DFT results

Q: What does r2SCAN meta-GGA give for Ge2C [Imm2, orthorhombic]?
A: The volume is 15 Å³ per atom.

Q: What does r2SCAN meta-GGA give for KMnSe2 [I-4m2, tetragonal]?
A: The lowest optical phonon at the zone centre (negative if imaginary) is 75.23 cm⁻¹.

Q: What does PET-OMAD-S (machine-learned potential) give for Sc2SbTe [P4/mmm, tetragonal]?
A: The lowest optical phonon at the zone centre (negative if imaginary) is 41.47 cm⁻¹.

Q: What does TM give for Ta2WTi [F-43m, cubic]?
A: The calculated band gap is 0.0 eV.